Simulation summary

Q: What does DFT (PBEsol) give for Sc₂Pt₃Si₂ (space group Pbam)?
A: The formation energy per atom is -1.25 eV/atom.